Calculations on chlorine atom replacing selenium in a free-standing 2H-WSe2 monolayer with r²SCAN+rVV10 yield a most stable charge with Fermi level in mid gap of 1 e. Calculations on C adsorbed on free-standing single-layer 2H-MoS2 with HSE06 yield a most stable charge with Fermi level in mid gap of 0.00 e, a highest stable charge of 1 e and a lowest stable charge of 0.00 e. Calculations on Hf on Te's site in free-standing monolayer 2H-MoTe2 with rev-vdW-DF2 yield a most stable charge with Fermi level in mid gap of 0.00 e. Calculations on freestanding monolayer 2H-MoSe2 with NO at the Se site with r²SCAN+rVV10 yield a most stable charge with Fermi level in mid gap of 0.00 e. Calculations on chlorine atom replacing sulfur in a free-standing 2H-WS2 monolayer with r²SCAN+rVV10 yield a most stable charge with Fermi level in mid gap of 1 e. Calculations on potassium adatom on free-standing single-layer 1T-SnS2 with r²SCAN+rVV10 yield a most stable charge with Fermi level in mid gap of 1 e. Calculations on a single Y atom adsorbed on a suspended h-BN monolayer with HSE06 (remark: a further charge may be stable) yield a most stable charge with Fermi level in mid gap of 0.00 e, a highest stable charge of 1 e and a lowest stable charge of -1 e. With dielectric-dependent range-separated hybrid r²SCAN, we obtain for H adatom on free-standing monolayer black phosphorus a most stable charge with Fermi level in mid gap of 0.00 e, a highest stable charge of 1 e and a lowest stable charge of -1 e.